Simulation summary

gas-phase reaction SnH3(NEt2) → SnH3 + NEt2
functional: a collision-limit estimate on ωB97M-V//PBE0-D3(BJ)
remark: not checked against measurements
common logarithm of an upper bound on the high-pressure-limit rate constant in s⁻¹ at 200 °C: -8.5
common logarithm of an upper bound on the high-pressure-limit rate constant in s⁻¹ at 300 °C: -3.9
common logarithm of an upper bound on the high-pressure-limit rate constant in s⁻¹ at 400 °C: -0.6

gas-phase reaction SnMe3(OCH2CF3) → SnMe3 + OCH2CF3
functional: a collision-limit estimate on CCSD(T)//PBE0-D3(BJ)
remark: not checked against measurements
common logarithm of an upper bound on the high-pressure-limit rate constant in s⁻¹ at 200 °C: -21.9
common logarithm of an upper bound on the high-pressure-limit rate constant in s⁻¹ at 300 °C: -14.6
common logarithm of an upper bound on the high-pressure-limit rate constant in s⁻¹ at 400 °C: -9.5

gas-phase reaction Nb(O)Me3 → Nb(O)Me2 + Me
functional: a collision-limit estimate on r2SCAN-D4//PBE0-D3(BJ)
remark: not checked against measurements; a structure keeps a stray imaginary mode
common logarithm of an upper bound on the high-pressure-limit rate constant in s⁻¹ at 200 °C: -13.9
common logarithm of an upper bound on the high-pressure-limit rate constant in s⁻¹ at 300 °C: -8.3
common logarithm of an upper bound on the high-pressure-limit rate constant in s⁻¹ at 400 °C: -4.4

the gas-phase reaction PMe2Cl → PMe2 + Cl
functional: a collision-limit estimate on CCSD(T)//PBE0-D3(BJ)
remark: not checked against measurements
common logarithm of an upper bound on the high-pressure-limit rate constant in s⁻¹ at 200 °C: -21.4
common logarithm of an upper bound on the high-pressure-limit rate constant in s⁻¹ at 300 °C: -14.7
common logarithm of an upper bound on the high-pressure-limit rate constant in s⁻¹ at 400 °C: -10.0

the gas-phase reaction Ga(dmamp) → Ga + dmamp, dmamp: 1-dimethylamino-2-methyl-2-propoxo
functional: a collision-limit estimate on CCSD(T)//PBE0-D3(BJ)
remark: not checked against measurements; the program warned about an electronic state
common logarithm of an upper bound on the high-pressure-limit rate constant in s⁻¹ at 200 °C: -31.7
common logarithm of an upper bound on the high-pressure-limit rate constant in s⁻¹ at 300 °C: -23.1
common logarithm of an upper bound on the high-pressure-limit rate constant in s⁻¹ at 400 °C: -17.1

gas-phase reaction BiMe2(tBu) → BiMe2 + tBu
functional: a collision-limit estimate on PBE0-D3(BJ)
remark: not checked against measurements
common logarithm of an upper bound on the high-pressure-limit rate constant in s⁻¹ at 200 °C: 1.0
common logarithm of an upper bound on the high-pressure-limit rate constant in s⁻¹ at 300 °C: 4.3
common logarithm of an upper bound on the high-pressure-limit rate constant in s⁻¹ at 400 °C: 6.5

gas-phase reaction PtF → Pt + F
functional: a collision-limit estimate on ωB97M(2)//PBE0-D3(BJ)
remark: not checked against measurements; spin-orbit coupling is treated only roughly; a ground state's spin is unsure
common logarithm of an upper bound on the high-pressure-limit rate constant in s⁻¹ at 200 °C: -18.0
common logarithm of an upper bound on the high-pressure-limit rate constant in s⁻¹ at 300 °C: -12.2
common logarithm of an upper bound on the high-pressure-limit rate constant in s⁻¹ at 400 °C: -8.1

gas-phase reaction Zn(Me-amd)2 → Zn(Me-amd) + Me-amd, Me-amd: N,N'-dimethylacetamidinato
functional: a collision-limit estimate on ωB97M-V//PBE0-D3(BJ)
remark: not checked against measurements; unsure, as CCSD(T) disagrees
common logarithm of an upper bound on the high-pressure-limit rate constant in s⁻¹ at 200 °C: -19.5
common logarithm of an upper bound on the high-pressure-limit rate constant in s⁻¹ at 300 °C: -12.5
common logarithm of an upper bound on the high-pressure-limit rate constant in s⁻¹ at 400 °C: -7.7

the gas-phase reaction Cr(C6H6)(CO)3 → Cr(CO)3 + C6H6
functional: a collision-limit estimate on CCSD(T)//PBE0-D3(BJ)
remark: not checked against measurements; a ground state's spin is unsure; the program warned about an electronic state
common logarithm of an upper bound on the high-pressure-limit rate constant in s⁻¹ at 200 °C: -18.1
common logarithm of an upper bound on the high-pressure-limit rate constant in s⁻¹ at 300 °C: -11.3
common logarithm of an upper bound on the high-pressure-limit rate constant in s⁻¹ at 400 °C: -6.4

gas-phase reaction In(nBu)Cl2 → InCl2 + nBu
functional: a collision-limit estimate on r2SCAN-D4//PBE0-D3(BJ)
remark: not checked against measurements
common logarithm of an upper bound on the high-pressure-limit rate constant in s⁻¹ at 200 °C: -5.2
common logarithm of an upper bound on the high-pressure-limit rate constant in s⁻¹ at 300 °C: -0.8
common logarithm of an upper bound on the high-pressure-limit rate constant in s⁻¹ at 400 °C: 2.3

the gas-phase reaction [Ge(OEt)2]2 → 2 Ge(OEt)2
functional: a collision-limit estimate on CCSD(T)//PBE0-D3(BJ)
remark: not checked against measurements
common logarithm of an upper bound on the high-pressure-limit rate constant in s⁻¹ at 200 °C: 8.0
common logarithm of an upper bound on the high-pressure-limit rate constant in s⁻¹ at 300 °C: 10.1
common logarithm of an upper bound on the high-pressure-limit rate constant in s⁻¹ at 400 °C: 11.5

gas-phase reaction AlH3(OH2) → AlH3 + H2O
functional: a collision-limit estimate on ωB97M-V//PBE0-D3(BJ)
remark: not checked against measurements
common logarithm of an upper bound on the high-pressure-limit rate constant in s⁻¹ at 200 °C: 7.6
common logarithm of an upper bound on the high-pressure-limit rate constant in s⁻¹ at 300 °C: 9.0
common logarithm of an upper bound on the high-pressure-limit rate constant in s⁻¹ at 400 °C: 10.0

gas-phase reaction Zr(NH2)4 → Zr(NH2)3 + NH2
functional: a collision-limit estimate on PBE0-D3(BJ)
remark: not checked against measurements
common logarithm of an upper bound on the high-pressure-limit rate constant in s⁻¹ at 200 °C: -26.3
common logarithm of an upper bound on the high-pressure-limit rate constant in s⁻¹ at 300 °C: -18.6
common logarithm of an upper bound on the high-pressure-limit rate constant in s⁻¹ at 400 °C: -13.3

gas-phase reaction CoCl → Co + Cl
functional: a collision-limit estimate on ωB97M-V//PBE0-D3(BJ)
remark: not checked against measurements; unsure, as CCSD(T) disagrees
common logarithm of an upper bound on the high-pressure-limit rate constant in s⁻¹ at 200 °C: -23.4
common logarithm of an upper bound on the high-pressure-limit rate constant in s⁻¹ at 300 °C: -16.7
common logarithm of an upper bound on the high-pressure-limit rate constant in s⁻¹ at 400 °C: -11.9

gas-phase reaction Hf(NH2)3(NMe2) → Hf(NH2)2(NMe2) + NH2
functional: a collision-limit estimate on r2SCAN-D4//PBE0-D3(BJ)
remark: not checked against measurements; a structure keeps a stray imaginary mode
common logarithm of an upper bound on the high-pressure-limit rate constant in s⁻¹ at 200 °C: -27.8
common logarithm of an upper bound on the high-pressure-limit rate constant in s⁻¹ at 300 °C: -19.9
common logarithm of an upper bound on the high-pressure-limit rate constant in s⁻¹ at 400 °C: -14.3

gas-phase reaction [Al(OiPr)3]2 → 2 Al(OiPr)3
functional: a collision-limit estimate on PBE0-D3(BJ)
remark: not checked against measurements
common logarithm of an upper bound on the high-pressure-limit rate constant in s⁻¹ at 200 °C: -11.1
common logarithm of an upper bound on the high-pressure-limit rate constant in s⁻¹ at 300 °C: -5.7
common logarithm of an upper bound on the high-pressure-limit rate constant in s⁻¹ at 400 °C: -1.8

gas-phase reaction InH3(NCMe) → InH3 + MeCN, NCMe: acetonitrile
functional: a collision-limit estimate on CCSD(T)//PBE0-D3(BJ)
remark: not checked against measurements
common logarithm of an upper bound on the high-pressure-limit rate constant in s⁻¹ at 200 °C: 10.1
common logarithm of an upper bound on the high-pressure-limit rate constant in s⁻¹ at 300 °C: 11.1
common logarithm of an upper bound on the high-pressure-limit rate constant in s⁻¹ at 400 °C: 11.8

gas-phase reaction Hf(SiMe3)Cl3 → HfCl3 + SiMe3
functional: a collision-limit estimate on ωB97M(2)//PBE0-D3(BJ)
remark: not checked against measurements
common logarithm of an upper bound on the high-pressure-limit rate constant in s⁻¹ at 200 °C: -9.6
common logarithm of an upper bound on the high-pressure-limit rate constant in s⁻¹ at 300 °C: -4.6
common logarithm of an upper bound on the high-pressure-limit rate constant in s⁻¹ at 400 °C: -1.0

the gas-phase reaction ScCl2(NHtBu) → ScCl2 + NHtBu
functional: a collision-limit estimate on PBE0-D3(BJ)
remark: not checked against measurements
common logarithm of an upper bound on the high-pressure-limit rate constant in s⁻¹ at 200 °C: -23.7
common logarithm of an upper bound on the high-pressure-limit rate constant in s⁻¹ at 300 °C: -16.1
common logarithm of an upper bound on the high-pressure-limit rate constant in s⁻¹ at 400 °C: -10.8

gas-phase reaction AsMe2Ph → AsMe2 + Ph
functional: a collision-limit estimate on PBE0-D3(BJ)
remark: not checked against measurements
common logarithm of an upper bound on the high-pressure-limit rate constant in s⁻¹ at 200 °C: -14.5
common logarithm of an upper bound on the high-pressure-limit rate constant in s⁻¹ at 300 °C: -8.6
common logarithm of an upper bound on the high-pressure-limit rate constant in s⁻¹ at 400 °C: -4.4

gas-phase reaction V(nPr)Cl3 → VCl3 + nPr
functional: a collision-limit estimate on CCSD(T)//PBE0-D3(BJ)
remark: not checked against measurements; the program warned about an electronic state
common logarithm of an upper bound on the high-pressure-limit rate constant in s⁻¹ at 200 °C: -2.7
common logarithm of an upper bound on the high-pressure-limit rate constant in s⁻¹ at 300 °C: 1.2
common logarithm of an upper bound on the high-pressure-limit rate constant in s⁻¹ at 400 °C: 3.9

gas-phase reaction [AgCl]2 → 2 AgCl
functional: a collision-limit estimate on ωB97M(2)//PBE0-D3(BJ)
remark: not checked against measurements
common logarithm of an upper bound on the high-pressure-limit rate constant in s⁻¹ at 200 °C: -3.7
common logarithm of an upper bound on the high-pressure-limit rate constant in s⁻¹ at 300 °C: -0.2
common logarithm of an upper bound on the high-pressure-limit rate constant in s⁻¹ at 400 °C: 2.3

gas-phase reaction WO → W + O
functional: a collision-limit estimate on ωB97M(2)//PBE0-D3(BJ)
remark: not checked against measurements; spin-orbit coupling is treated only roughly; a ground state's spin is unsure
common logarithm of an upper bound on the high-pressure-limit rate constant in s⁻¹ at 200 °C: -64.0
common logarithm of an upper bound on the high-pressure-limit rate constant in s⁻¹ at 300 °C: -50.0
common logarithm of an upper bound on the high-pressure-limit rate constant in s⁻¹ at 400 °C: -40.2

the gas-phase reaction MnCp(CO)2(NH3) → MnCp(CO)2 + NH3
functional: a collision-limit estimate on PBE0-D3(BJ)
remark: not checked against measurements; a ground state's spin is unsure
common logarithm of an upper bound on the high-pressure-limit rate constant in s⁻¹ at 200 °C: 8.8
common logarithm of an upper bound on the high-pressure-limit rate constant in s⁻¹ at 300 °C: 10.6
common logarithm of an upper bound on the high-pressure-limit rate constant in s⁻¹ at 400 °C: 11.8

gas-phase reaction ZrF4(NH2Me) → ZrF4 + MeNH2
functional: a collision-limit estimate on ωB97M-V//PBE0-D3(BJ)
remark: not checked against measurements
common logarithm of an upper bound on the high-pressure-limit rate constant in s⁻¹ at 200 °C: 6.0
common logarithm of an upper bound on the high-pressure-limit rate constant in s⁻¹ at 300 °C: 8.0
common logarithm of an upper bound on the high-pressure-limit rate constant in s⁻¹ at 400 °C: 9.4

gas-phase reaction Ca(iPr-amd)2 → Ca(iPr-amd) + iPr-amd, iPr-amd: N,N'-diisopropylacetamidinato
functional: a collision-limit estimate on ωB97M-V//PBE0-D3(BJ)
remark: not checked against measurements
common logarithm of an upper bound on the high-pressure-limit rate constant in s⁻¹ at 200 °C: -27.8
common logarithm of an upper bound on the high-pressure-limit rate constant in s⁻¹ at 300 °C: -19.3
common logarithm of an upper bound on the high-pressure-limit rate constant in s⁻¹ at 400 °C: -13.4

gas-phase reaction Pd(C5Me5)2 → Pd(C5Me5) + C5Me5
functional: a collision-limit estimate on ωB97M-V//PBE0-D3(BJ)
remark: not checked against measurements; a ground state's spin is unsure
common logarithm of an upper bound on the high-pressure-limit rate constant in s⁻¹ at 200 °C: -5.1
common logarithm of an upper bound on the high-pressure-limit rate constant in s⁻¹ at 300 °C: -0.3
common logarithm of an upper bound on the high-pressure-limit rate constant in s⁻¹ at 400 °C: 3.0

the gas-phase reaction BCl2(NHEt) → BCl2 + NHEt
functional: a collision-limit estimate on ωB97M(2)//PBE0-D3(BJ)
remark: not checked against measurements
common logarithm of an upper bound on the high-pressure-limit rate constant in s⁻¹ at 200 °C: -41.8
common logarithm of an upper bound on the high-pressure-limit rate constant in s⁻¹ at 300 °C: -31.1
common logarithm of an upper bound on the high-pressure-limit rate constant in s⁻¹ at 400 °C: -23.6

gas-phase reaction Mo(iBu)F5 → MoF5 + iBu
functional: a collision-limit estimate on r2SCAN-D4//PBE0-D3(BJ)
remark: not checked against measurements
common logarithm of an upper bound on the high-pressure-limit rate constant in s⁻¹ at 200 °C: 7.3
common logarithm of an upper bound on the high-pressure-limit rate constant in s⁻¹ at 300 °C: 9.7
common logarithm of an upper bound on the high-pressure-limit rate constant in s⁻¹ at 400 °C: 11.4

gas-phase reaction [InCl2(OAc)]2 → 2 InCl2(OAc)
functional: a collision-limit estimate on ωB97M-V//PBE0-D3(BJ)
remark: not checked against measurements
common logarithm of an upper bound on the high-pressure-limit rate constant in s⁻¹ at 200 °C: 7.4
common logarithm of an upper bound on the high-pressure-limit rate constant in s⁻¹ at 300 °C: 9.5
common logarithm of an upper bound on the high-pressure-limit rate constant in s⁻¹ at 400 °C: 10.9

gas-phase reaction Cu(acac)(NH3) → Cu(acac) + NH3, acac: acetylacetonato
functional: a collision-limit estimate on ωB97M-V//PBE0-D3(BJ)
remark: not checked against measurements
common logarithm of an upper bound on the high-pressure-limit rate constant in s⁻¹ at 200 °C: 4.6
common logarithm of an upper bound on the high-pressure-limit rate constant in s⁻¹ at 300 °C: 6.7
common logarithm of an upper bound on the high-pressure-limit rate constant in s⁻¹ at 400 °C: 8.2

gas-phase reaction HfCp2Cl2 → HfCp2Cl + Cl
functional: a collision-limit estimate on ωB97M(2)//PBE0-D3(BJ)
remark: not checked against measurements
common logarithm of an upper bound on the high-pressure-limit rate constant in s⁻¹ at 200 °C: -32.8
common logarithm of an upper bound on the high-pressure-limit rate constant in s⁻¹ at 300 °C: -24.2
common logarithm of an upper bound on the high-pressure-limit rate constant in s⁻¹ at 400 °C: -18.1